Computed values

When the 193Ir Mössbauer spectrum of FeNi5Ir2 in Pbam is calculated with DFT (r2SCAN), the quadrupole splitting (Ir) is -0.19 mm/s, the field gradient Vzz (Ir) is -1.13 ×10²¹ V/m² and the field gradient's asymmetry (Ir) is 0.81.
We ran DFT (r2SCAN) on the 197Au Mössbauer resonance in tetragonal SrAu$_{2}$S$_{4}$ in I4$_{1}$/a, tetragonal and found that its quadrupole splitting (Au) is 2.63 mm/s, its field gradient Vzz (Au) is 24.5 ×10²¹ V/m² and its field gradient's asymmetry (Au) is 0.23.
When the 197Au Mössbauer resonance in monoclinic AgAuP$_{3}$ in C2/m, monoclinic is calculated with DFT (r2SCAN), the quadrupole splitting (Au) is -5.89 mm/s, the field gradient Vzz (Au) is -55.4 ×10²¹ V/m² and the field gradient's asymmetry (Au) is 0.11.
When the 197Au Mössbauer spectrum of NiAgAu2 in P4/mmm is calculated with DFT (r2SCAN), the quadrupole splitting (Au) is 0.40 mm/s, the field gradient Vzz (Au) is 3.78 ×10²¹ V/m² and the field gradient's asymmetry (Au) is 0.00.
We ran DFT (r2SCAN) on the 197Au Mössbauer resonance in orthorhombic Ti$_{5}$AuSn$_{3}$ in Ima2, orthorhombic and found that its quadrupole splitting (Au) is 0.59 mm/s, its field gradient Vzz (Au) is 5.57 ×10²¹ V/m² and its field gradient's asymmetry (Au) is 0.20.
When the 193Ir Mössbauer resonance in hexagonal Y$_{3}$Mg$_{3}$IrCuAu in P$\bar{6}$, hexagonal is calculated with DFT (r2SCAN), the quadrupole splitting (Ir) is 4.12 mm/s, the field gradient Vzz (Ir) is 26.7 ×10²¹ V/m² and the field gradient's asymmetry (Ir) is 0.00.
We ran DFT (r2SCAN) on the 197Au Mössbauer resonance in tetragonal Ni$_{3}$Pt$_{2}$Au in P4/mmm, tetragonal and found that its quadrupole splitting (Au) is 0.70 mm/s, its field gradient Vzz (Au) is 6.63 ×10²¹ V/m² and its field gradient's asymmetry (Au) is 0.00.
We ran DFT (r2SCAN) on the 193Ir Mössbauer resonance in monoclinic Sc$_{8}$Ni$_{2}$Ir in C2/m, monoclinic and found that its quadrupole splitting (Ir) is 2.29 mm/s, its field gradient Vzz (Ir) is 14.0 ×10²¹ V/m² and its field gradient's asymmetry (Ir) is 0.61.